DFT results

compound & symmetry & case & functional & remark & result \\
\hline
trigonal Cd$_3$HgSe$_2$Te$_2$ & P3m1 & - & r2SCAN meta-GGA & - & lattice parameter along the a axis 4.492 angstrom; c-axis length 14.70 angstrom; crystal density 6.151 g cm⁻³; mean nearest-neighbor separation 2.712 angstrom \\
monoclinic Zn$_5$S$_3$Te$_2$ & C2 & -3% strain applied along the [010] axis & Stillinger-Weber (force field) & - & total energy per atom referenced to zero strain 4.610 meV per atom; axial stress under uniaxial loading (tensile positive) -2.061 GPa \\
hexagonal tantalum indium sulfide (TaInS$_2$) & P$\bar{6}$m2 & - & HSEsol & - & electronic DOS in a window of about ±0.2 eV centered on the Fermi energy 0.291 states/eV per atom; ⟨v$_F$⟩ 4.636 10⁵ m/s \\
2H-SiGe & - & +1.2% equibiaxial strain in (0001) & PET-OMat-S (machine-learned potential) & - & total energy per atom referenced to zero strain 3.503 meV per atom; half-trace of the in-plane stress tensor (compression negative) 2.085 GPa \\
SiH3Br & Cmc21 & at 4 GPa & HSE06+BSE & - & binding energy of the first direct exciton 0.661 eV; energy of the first bright exciton 5.105 eV; n(589 nm) with excitonic effects 2.047 \\
orthorhombic K$_4$Ca$_2$Cd$_2$Bi$_3$Sb & Fmm2 & - & DFT (PBEsol) & - & shear modulus (VRH average) 11.96 GPa; Young's modulus E in the Hill approximation 30.16 GPa; highest Gamma-point phonon wavenumber of the calculated cell 198.8 cm-1; mixing energy relative to K$_2$CaCdSb$_2$ and K$_2$CaCdBi$_2$ in the P$\bar{4}$m2 structure 0.869 meV per atom; ν$_{VRH}$ 0.261; v$_L$ (polycrystal) 2.775 km s⁻¹ \\
AgTlSnCl3F3 & P1 & - & r2SCAN meta-GGA & - & static dielectric constant 8 \\
monoclinic cadmium mercury zinc sulfide (CdHgZn$_2$S$_4$) & Cm & - & r2SCAN meta-GGA & - & frequency of the lowest Γ-point optical mode (negative values denote imaginary frequencies) 26.32 cm-1 \\
monoclinic CoC$_2$N$_2$S$_2$ & C2/m & at 1.5 gigapascals & rVV10 & - & magnetic moment 0.1 μB/atom \\
orthorhombic cadmium platinum oxide (Cd$_2$PtO$_4$) & Pbam & - & DFT (PBEsol) & - & frequency of the lowest Γ-point optical mode (negative values denote imaginary frequencies) 68.56 cm-1 \\
orthorhombic gold(I) iodide & Cmme & - & optB86b-vdW & - & frequency of the lowest Γ-point optical mode (negative values denote imaginary frequencies) 28.78 cm-1 \\
tetragonal thallium lithium iridium chloride (Tl$_2$LiIrCl$_6$) & I4/m & - & r2SCAN meta-GGA & - & shear modulus (VRH average) 8.80 GPa; Young's modulus E in the Hill approximation 24.06 GPa; C$_{11}$ 50.94 GPa; C$_{12}$ 17.35 GPa; C$_{13}$ 26.45 GPa \\
tetragonal TaAl$_4$ intermetallic & I4/m & - & HISS+SOC & - & computed band gap E$_g$ 0.0 eV \\
monoclinic BClBrI & P2$_1$/m & at 2 gigapascals & HSE06+D3 & - & computed minimum direct energy gap 4.301 eV \\
tetragonal Ga$_4$SnSb$_2$Se & I$\bar{4}$2m & - & r2SCAN meta-GGA & without LO-TO splitting & highest-frequency Γ mode without LO–TO splitting 234 cm-1 \\
tetragonal ZrHf$_2$Ru intermetallic & P4mm & - & optPBE-vdW & - & electronic DOS in a window of about ±0.2 eV centered on the Fermi energy 1.079 states/eV per atom; ⟨v$_F$⟩ 3.455 10⁵ m/s \\
rhombohedral AuSbSe$_2$ & R$\bar{3}$m & at the lattice parameters of AuIrSe$_2$ & N12 & - & electronic DOS in a window of about ±0.2 eV centered on the Fermi energy 0.094 states/eV per atom \\
trigonal InAl$_5$P$_4$Sb$_2$ & P3m1 & - & PET-MAD-S 1.6 (machine-learned potential) & - & compression modulus 66 GPa \\
orthorhombic yttrium platinum silicide (Y$_2$PtSi) & Amm2 & - & rev-vdW-DF2 & - & average volume per atom 22 Å3/atom \\
monoclinic SrMg$_4$S$_2$O$_3$ & Cm & - & MACE-MPA-0 (machine-learned potential) & - & Debye temperature from elastic wave velocities 336.0 K \\
CdBeSSe & Pmn21 & +0.8% biaxial strain in the (001) plane & DFT (PBEsol) & - & static dielectric constant 9 \\
Cd6HgSe3Te4 & R3m & - & DFT-LDA & doubtful: it includes the strain energy of another functional's geometry & formation enthalpy -0.4 eV/atom \\
GaAl3As2BiSb & Cm & - & r2SCAN meta-GGA & - & formation enthalpy -0.3 eV/atom \\
Na2CuAsS4 & I-42m & - & DFT (PBEsol) & without LO-TO splitting & highest-frequency Γ mode without LO–TO splitting 373 cm-1 \\
Ti6RuAlC4 & P-6m2 & - & DFT-LDA & - & electronic DOS in a window of about ±0.4 eV centered on the Fermi energy 0.405 states/eV per atom \\
hexagonal rubidium scandium telluride (RbScTe$_2$) & P6$_3$/mmc & - & DFT (PBEsol) & - & formation enthalpy -1.2 eV/atom \\
triclinic In$_2$SnTe$_4$S & P1 & - & DFT (PBEsol) & doubtful: the cell and its end members may not have kept one structure & mixing energy relative to In$_2$SnS$_5$ and In$_2$SnTe$_5$ in the P1 structure 15.52 meV per atom \\
RuPt3Cu2Al6 & I4mm & - & HISS & - & average volume per atom 14 Å3/atom \\
trigonal gallium aluminum arsenide (Ga$_2$AlAs$_3$) & P3m1 & at 2 gigapascals & HSE06 hybrid DFT & - & computed minimum direct energy gap 1.864 eV \\
orthorhombic scandium gallium aluminum nitride (ScGa$_2$AlN$_4$) & Pmm2 & - & r2SCAN meta-GGA & doubtful & harmonic average of the effective mass of holes over crystal directions 1.365 m₀ \\
MoReS3Te & P3m1 & - & rVV10 & - & frequency of the lowest Γ-point optical mode (negative values denote imaginary frequencies) 22.96 cm-1 \\
orthorhombic Bi$_2$SeO$_6$ & Ccce & - & MACE-MPA-0 (machine-learned potential) & - & shear modulus (VRH average) 41.62 GPa; Young's modulus E in the Hill approximation 113.2 GPa; ν$_{VRH}$ 0.360; v$_L$ (polycrystal) 5.011 km s⁻¹; shear sound speed (polycrystalline) 2.341 km s⁻¹; Debye temperature from elastic wave velocities 322.5 K \\